r²SCAN gives C3 Cd2 N6 Zn1 (C2/m) a distance from cadmium to the closest atom in its first coordination shell of 2.364 Å and a maximum first-shell Cd–neighbour separation r_max of 2.365 Å.
HSE06 predicts that Cd1 Se2 Te2 Zn3 (Cm) has a distance from cadmium to the closest atom in its first coordination shell of 2.658 Å and a maximum first-shell Cd–neighbour separation r_max of 2.806 Å.